First-principles data

We ran r²SCAN on Cu₅Au₅Zn₂ (C2/m, No. 12) and found that its average Bader volume per Cu atom is 11.6 Å³, its average Bader volume per Au atom is 18.5 Å³ and its average Bader volume per Zn atom is 11.3 Å³. When Mg8In3Bi2 (Cmmm) is calculated with r²SCAN, the average Bader volume per Mg atom is 9.3 Å³, the average Bader volume per In atom is 48.2 Å³ and the average Bader volume per Bi atom is 61.8 Å³.